1. gas-phase elimination of an atomic chlorine anion from TiF3Cl⁻ to leave TiF3: ωB97M-V//ωB97X-D3(BJ) (remark: not checked against measurements) dissociation energy D_0 2.53 eV
2. monoclinic hafnium(IV) oxide [P21/c, No. 14], point defect Au_Hf, net spin 0 μB at charge -1 and 1 μB at charge -2: HISS (remark: the host also self-traps holes; such barriers missed their lab check, and real ones can be far lower) classical barrier for hole capture at charge state -2 (configuration-coordinate diagram) 1.25 eV, hole capture barrier from Marcus theory (initial charge state -2) 0.95 eV
3. gas-phase ion-pair formation e⁻ + Sb(vinyl)Cl2 → Sb(vinyl)Cl⁺ + Cl⁻ + e⁻: B2GP-PLYP-D3(BJ)//ωB97X-D3(BJ) (remark: not checked against measurements) thermochemical threshold Eth(0 K) 7.53 eV
4. Rh [Fm-3m], under a constant hydrostatic tension of 2 GPa, in tension along [111], other stresses relaxed, stress and strain counted from the hydrostatic state: r2SCAN (remark: run without spin, though a magnetic state lies lower at the highest stress; past the first instability in r2SCAN) lateral strain ε_lat parallel to [1-10] at 25% axial extension -3.2 %
5. AlMe3 adsorbed on Ge(100)-(2×1), with one H on each dimer atom, coverage 0.78 per nm², intact: rev-vdW-DF2//r2SCAN+rVV10 (remark: not checked against measurements) adsorption energy referenced to half a gas-phase Al2Me6 dimer -0.07 eV
6. amorphous InGaZnO4 of low density (5.53 g/cm³), Ga atom (bonded to 4 O; 3.04 Å from the defect) at an O vacancy holding one H (charge -1; as H on metal; the missing O was bonded to 2 In, 1 Ga and 1 Zn; nearest metals Zn at 1.6 Å, In at 2.0 Å, In at 2.7 Å, Ga at 3.3 Å and Zn at 3.4 Å): HSE06 on r2SCAN geometries (remark: such values missed their lab check; a learned potential made the glass; metals trap two of the electrons, and in HSE06 such forms are almost never as stable as charge +1; includes a lasting rearrangement of the glass) nuclear quadrupole coupling constant C_Q of ⁷¹Ga -21.7 MHz
7. adsorbate-free Cu(111), surface Cu atom (bonded to 9 Cu, and to Cl of the adsorbate; level with the adsorbate-free surface's top heavy atom; one of 8 alike) beside reacted PCl3 (split into P (on Cu) and 3 × Cl (on Cu)), coverage 1.14 per nm²: r2SCAN on r2SCAN+rVV10 geometries (remark: other products may be lower) ground-state Bader charge of Cu 0.15 e, net Bader charge of the core-ionized copper atom, core-hole charge included 0.64 e, range (max − min) of Cu 2p3/2 shifts over like atoms in the initial-state approximation 0.15 eV
8. Ge–Ge bond scission by HF2⁻ in water for the germanium model cluster GeF3–GeH3, 3 further explicit waters, etchant at 1 mol/L, associative path: ωB97M-V/C-PCM//B3LYP-D4 (remark: this method missed its lab check) Gibbs energy ΔG of the 2-fold H-transfer transition state TS4 referenced to the separate reactants at 25 °C 116.6 kJ/mol, free energy of the product complex with respect to the isolated reactants at 25 °C -19.3 kJ/mol
9. the aqueous cleavage of the Ga-P bond of Ga(OH)2(H2O)-PH2 (a cluster model of GaP) by H3PO4, 3 further explicit waters, etchant at 1 mol/L, a path on which the metal first binds the new group: PBE0-D3(BJ)/SMD//B3LYP-D4 (remark: this method missed its lab check; the change with temperature is unreliable; the metal has fewer neighbors than in many solids, so may react far more easily than its film; the metal may hold too few waters; ωB97M-V's barriers on metals are below measured ones) log₁₀(k_TST/s⁻¹) per bond (80 °C, [etchant] = 1 M) 3.9, log₁₀(k_TST/s⁻¹) per bond (160 °C, [etchant] = 1 M) 5.4
10. 2×1-reconstructed clean Si(001), reaction SbCl3(g) → SbCl2* + Cl* (dissociative adsorption; the two halves go to the two atoms of one dimer) at whichever two nearby dimer atoms give the lowest path (bare Si and bare Si), 2.36 nm² cell: r2SCAN+rVV10 (remark: not checked against measurements) E_ads before reaction (negative = bound) -0.83 eV, reaction energy relative to the separated reactants -3.16 eV
11. neutral Ba atom interacting with a neutral Tl atom in vacuum, lowest electronic state found: scalar-relativistic r2SCAN E_HOMO at R = 0.4 Å -4.95 eV, E_HOMO at R = 0.45 Å -3.82 eV, E_HOMO at R = 0.5 Å -3.70 eV, E_HOMO at R = 0.6 Å -5.12 eV, E_HOMO at R = 0.7 Å -3.16 eV, E_HOMO at R = 0.8 Å -3.24 eV
12. clean InAs (110) facet, reaction Be (adatom) + In (top layer) → Be (top layer) + In (adatom) (an adatom's exchange into the top layer), 1.57 nm² cell: transition-state theory on HSE06-D3(BJ)//r2SCAN+rVV10 (remark: not checked against measurements) common logarithm of the reaction rate constant over the barrier (s⁻¹) at T = 400 °C 10.0, common logarithm of the reaction rate constant over the barrier (s⁻¹) at T = 550 °C 10.5, common logarithm of the reaction rate constant over the barrier (s⁻¹) at T = 700 °C 10.9
13. ZnSe [F-43m], Sc on Zn's site at the intrinsic stacking fault on (111), charge +1: r2SCAN (remark: not checked against measurements) dopant segregation energy at the site closest to the fault plane, taken from the side of the polar fault with the lower dopant energy, negative values meaning segregation is favored -0.058 eV
14. amorphous In-Zn mixed oxide with a molar In-to-Zn ratio of 1:3, O atom (bonded to 2 In and 2 Zn; 3.12 Å from the defect) at an O vacancy holding one H (charge +1; as H on metal; the missing O was bonded to 1 In and 3 Zn; nearest metals In at 1.9 Å, Zn at 2.0 Å, Zn at 2.0 Å, Zn at 2.3 Å and Zn at 3.4 Å): HSE06 on r2SCAN geometries (remark: such values missed their lab check; a learned potential made the glass; includes a lasting rearrangement of the glass; the sign means little, as η is near 1) nuclear quadrupole coupling constant C_Q of ¹⁷O -1.95 MHz
15. α-cristobalite SiO2(101) with 4.9 F per nm², after adsorbing 4.9 HF per nm², 1.63 nm² cell: rev-vdW-DF2//r2SCAN+rVV10 (remark: a rebuilt layer, which a real surface needn't reach) modification-induced vacuum level shift, measured against the potential deep inside the slab -0.42 eV
16. Al3Ni [Pnma], randomly placed Al atoms on Ni sites, 6.2 per 100 lattice sites, or 25% of the Ni sites, atoms at rest, averaged over directions: PBEsol + Kubo-Greenwood (remark: not checked against measurements; many defects may have changed form on relaxing; a cell changed shape, which a film might not allow) residual (zero-temperature) resistivity 43.3 μΩ·cm, ratio of residual resistivity ρ0 to defect content 6.9 μΩ cm per % of sites
17. gas-phase reaction Zn(OMe)2 + NH3 → Zn(NH2)(OMe) + MeOH: transition-state theory on CCSD(T)//PBE0-D3(BJ) (remark: not checked against measurements; the saddle lies below the separated products; the reactants first form a complex; the barrier from the reactants' complex may be much higher) log10 of the effective first-order rate constant in s⁻¹ for 100 Pa of coreactant at 200 °C 4.0, log10 of the effective first-order rate constant in s⁻¹ for 100 Pa of coreactant at 300 °C 3.8, log10 of the effective first-order rate constant in s⁻¹ for 100 Pa of coreactant at 400 °C 3.6
18. aqueous-phase [WOCl2(OH)(H2O)2], distorted octahedral, doublet: B3LYP-D4/C-PCM with no outer waters smallest bond length between W and Cl 2.367 Å, longest bonded W–Cl distance 2.426 Å, bond length R(W–O_oxo) 1.708 Å, W–OH distance 1.948 Å, shortest bond distance between tungsten and an aqua ligand 2.157 Å, longest W–OH2 bond length 2.351 Å
19. Σ13 (52-70)[0001] symmetric tilt grain boundary in hcp Ru: r2SCAN + Landauer transport (remark: this method missed its lab check) resistance–area product (RA) 0.701 fΩ m², mean electron reflectivity 50.6 %, Landauer conductance per unit area 0.7215 ×10¹⁵ S/m²
20. non-crystalline In–Ga–Zn oxide with [In]:[Ga]:[Zn] = 1:3:2, H atom (of a hydroxyl; nearest O at 0.993 and 1.66 Å; its O has Ga at 1.91 Å (which has 4 O), Ga at 1.95 Å (4 O)) at interstitial H (charge +1; as a hydroxyl; nearest metals Ga at 2.4 Å, Ga at 2.5 Å, Ga at 2.5 Å, Ga at 2.7 Å and In at 3.2 Å): LAK on r2SCAN geometries (remark: such values missed their lab check, which had only other elements; a learned potential made the glass) ²H QCC (C_Q) 0.205 MHz, asymmetry parameter of the nuclear quadrupole interaction 0.11
21. gas-phase proton-transfer reaction CuI + N2H4 → Cu(NH2NH) + HI: collision-limit rate theory on r2SCAN-D4//ωB97X-D3(BJ) (remark: the same calculation in ωB97M-V missed its lab check on rates; no saddle was found, and the real rate may be far lower; the pair may be trapped as a complex) log10 of the upper-bound bimolecular rate constant in cm³/(molecule·s) at 100 °C (high-pressure limit) -31.3, log10 of the upper-bound bimolecular rate constant in cm³/(molecule·s) at 200 °C (high-pressure limit) -26.6, log10 of the upper-bound bimolecular rate constant in cm³/(molecule·s) at 300 °C (high-pressure limit) -23.4, log10 of the upper-bound bimolecular rate constant in cm³/(molecule·s) at 400 °C (high-pressure limit) -21.2
22. β-Si3N4(0001) with 6.0 NH2 and 6.0 NH per nm², etch step (*N)2(*NH)SiCl + HF(g) → (*N)2SiClF···*NH2 (HF adding across the Si-N back bond (to *NH)), 1.50 nm² cell: rev-vdW-DF2//r2SCAN+rVV10 (remark: r2SCAN+rVV10 missed its lab check on barriers) reaction barrier measured from the adsorbed initial state 1.46 eV, transition state energy ETS referenced to the free reactants 0.76 eV, backward activation energy Ea,b 0.54 eV
23. hydrogenated amorphous silicon, with 10% H (modelled as H12Si108), reaction Si-Si + H2O → Si-OH + H-Si of one molecule with one Si-Si bond, at one 2.45 Å bond picked for a low transition state, with the attacked Si bonded to 1 H and 3 Si, and the leaving Si to 4 Si at angles of 109°, 119° and 122° to the bond, at the transition state: r2SCAN+rVV10 (remark: a learned potential made the glass) imaginary frequency ν‡ with the rest of the glass network frozen 158 cm⁻¹, d(Si_attacked–Si_leaving) 3.02 Å, r(Si_attacked–O_molecule) 1.83 Å, interatomic distance between the reacting molecule's O and the migrating H 1.03 Å, distance between the leaving-group silicon and the transferring hydrogen 2.24 Å
24. amorphous Ta2O5 with 4.7×10¹⁴ OH/cm², reaction Hf(MeCp)2Me2 → Hf(MeCp)2Me* + Me* (Hf(MeCp)2Me2 = dimethylbis(methylcyclopentadienyl)hafnium), 1.27 nm² cell: r2SCAN+rVV10 (remark: not checked against measurements; one patch of a glass that a learned potential made; the slab has a lower form) ΔE, separated reactants → adsorbed products -1.76 eV